Calculated properties

ωB97M-V/SMD//B3LYP-D4 run on the aqueous cleavage of the W-O bond of WO2(OH)-OWO2OH (a cluster model of WO3) by H3PO4, 6 further explicit waters, etchant at 1 mol/L, a path on which the metal first binds the new group (remark: this method missed its lab check; includes the metal's uptake of water; the metal may hold too few waters; forms with a further bridge, which can be much lower, were left out) finished: ΔGRC relative to isolated reactants (T = 25 °C) = -55.5 kJ mol⁻¹, ΔG_TS1 relative to the sum of the isolated reactants (W–O bond making, T = 25 °C) = -30.4 kJ mol⁻¹, free energy at 25 °C of the intermediate with the bond unbroken and a new non-aqua ligand on the metal centre, relative to the isolated reactants = -61.2 kJ mol⁻¹, Gibbs energy ΔG of the post-reactive complex relative to the reactants at infinite separation (25 °C) = -51.9 kJ mol⁻¹
PBEsol on HSE06 geometries run on zircon-type ZrSiO4, Y_Zr-F_O complex, charge +1, spin 1/2, about C1 symmetry, nucleus: F with 1 Si at 1.66 Å, 1 Y at 2.34 Å and 1 Zr at 2.57 Å, part of the defect, 3.02 Å from the atom with the most spin finished: atomic spin population (Voronoi partitioning) = 0.002 electrons
PBEsol ΔSCF on HSE06 geometries run on amorphous Al2O3 on amorphous In3GaZn2O8, Al atom (bonded to 5 O at 1.85 to 1.93 Å; 2.3 Å from the defect's centre; 0.7 Å into the amorphous Al2O3 from the interface) at an O vacancy (charge 0; 0.4 Å into the amorphous Al2O3 from the interface) in a stack (remark: atoms' shifts narrowly missed their lab check; one small model of the interface; the frozen core made Al's shifts 12% off in test molecules) finished: Al 2p core-electron binding energy shift (ΔCEBE), zeroed at the interior average of the amorphous Al2O3 film without the defect = 0.43 eV, Al 2p ΔBE (initial-state part, ref. mean BE inside a-Al2O3 without the defect) = 0.72 eV, Al 2p CLS, screening part (ref. mean line inside defect-free a-Al2O3) = -0.29 eV
LAK on r2SCAN geometries run on GaSb (F-43m) with Be replacing 1.56% of the Ga atoms (2.7×10²⁰ cm⁻³), periodically repeated neutral impurity, at the pure host's r2SCAN+rVV10 lattice constants, SOC not included (remark: not checked against measurements) finished: number of valence-band holes per acceptor = 1
HSE06 run on Ga vacancy near the In0.5Ga0.5As(110)/Al2O3 interface, 1.0 Å deep in In0.5Ga0.5As, measured from interface 1 (upper (110) face of In0.5Ga0.5As against Al2O3), 3 As + 1 O neighbours (remark: one site in one model; the defect moves or rebonds away from this site; includes a wider rearrangement of the stack; not converged with the cell's size; this method missed its lab check; includes rebonding) finished: configuration coordinate displacement ΔQ for the +1/-1 transition = 38.7 amu^½ Å
transition-state theory with Eckart tunneling on ωB97M-V//ωB97X-D3(BJ) run on gas-phase abstraction Rh(EtCp)(chd) + OH → Rh(cyclo[C(CH2CH2)CHCHCHCH])(chd) + H2O, chd: 1,3-cyclohexadiene (remark: not checked against measurements; overstated, as the saddle lies below the reactants) finished: log10 k at 100 °C (high-pressure limit, k in cm³ molecule⁻¹ s⁻¹) = -12.9, log10 k at 200 °C (high-pressure limit, k in cm³ molecule⁻¹ s⁻¹) = -13.0, log10 k at 300 °C (high-pressure limit, k in cm³ molecule⁻¹ s⁻¹) = -13.0, log10 k at 400 °C (high-pressure limit, k in cm³ molecule⁻¹ s⁻¹) = -13.0
PBEsol ΔSCF on r2SCAN+rVV10 geometries run on hydroxylated monoclinic HfO2 (-111) facet with 2.3 terminal OH and 2.3 μ-OH groups per nm², Zn atom (in HOZn; bonded to O, and to 2 O of the surface) of the adsorbed product of the step O-ZnEt* + H2O → O-Zn(OH)* + C2H6 (earlier: ZnEt2 binds at O-H and loses Et as C2H6), at a coverage of 0.76/nm² (remark: not checked against measurements; the product may have lower forms) finished: Zn 2p3/2 core-level shift vs. Zn bonded to 2 C in gas-phase diethylzinc = -0.97 eV
r²SCAN run on amorphous InZnO_x (In/Zn = 1/5), O atom (neighbours Zn at 1.90 Å (which has 3 O), Zn at 1.98 Å (4 O), Zn at 2.02 Å (4 O), In at 2.44 Å (6 O); 2.45 Å from the defect) at an O vacancy (charge +2; the missing O was bonded to 4 Zn; nearest metals Zn at 2.0 Å, Zn at 2.1 Å, Zn at 2.3 Å, Zn at 2.5 Å and Zn at 3.3 Å) (remark: not checked against measurements; a learned potential made the glass; includes a lasting rearrangement of the glass; without the cell's charged background, about 0.2 eV higher per unit of positive charge; with the core hole its sign may differ) finished: O 1s BE shift (initial state only) vs. mean O BE of the defect-free film = 0.65 eV, O 1s BE shift (initial state only, same atom, defective minus pristine) = 0.62 eV